| crystal | space group | case | theory | remark | solution energy relative to the elemental solute [eV] |
|---|---|---|---|---|---|
| Y2Ir2O7 | Fd-3m, No. 227 | dilute Pt impurity | r2SCAN | it replaces Ir; with a chemical potential of -0.79 eV for the replaced atom | -0.51 |
| Ti4ON3 | Pm-3m, No. 221 | dilute Co impurity | r2SCAN | it replaces Ti; with a chemical potential of -1.0 eV for the replaced atom | 2.15 |
| Cu2GeS3 | Imm2, No. 44 | dilute substitutional O impurity at the S site (OS) | r2SCAN | with a chemical potential of -0.6 eV for the replaced atom | -1.41 |
| C49 TiSi2 | Cmcm | dilute Sb solute | r2SCAN | it replaces Si; with a chemical potential of -0.05 eV for the replaced atom | 1.58 |
| Co3B | Pnma | dilute Au solute | r2SCAN | it replaces Co; with a chemical potential of 0.0 eV for the replaced atom | 1.49 |
| ScPtZn | Cmcm, No. 63 | dilute Si impurity | r2SCAN | it replaces Zn; with a chemical potential of -0.41 eV for the replaced atom | -0.49 |
| Cu2Sb-type MnAlGe | P4/nmm, No. 129 | dilute Cr impurity | r2SCAN | it replaces Mn; with a chemical potential of -0.49 eV for the replaced atom | -0.33 |
| LiMg2Ga | Fm-3m, No. 225 | dilute Cu impurity | r2SCAN | it replaces Ga; with a chemical potential of -0.6 eV for the replaced atom | -0.39 |
| cubic Laves phase LaAl2 | Fd-3m, No. 227 | dilute S impurity | r2SCAN | it replaces Al; with a chemical potential of -0.69 eV for the replaced atom | -1.03 |
| SrMg4Sn2 | P42/mnm, No. 136 | dilute Ba impurity | r2SCAN | it replaces Sr; with a chemical potential of -1.22 eV for the replaced atom | -1.32 |
| C11b WSi2 | - | dilute Ru impurity | r2SCAN | it replaces W; with a chemical potential of -0.94 eV for the replaced atom | -0.52 |
| AlB2-type YB2 | P6/mmm, No. 191 | dilute substitutional Ta impurity at the Y site (TaY) | r2SCAN | with a chemical potential of -0.08 eV for the replaced atom | -0.40 |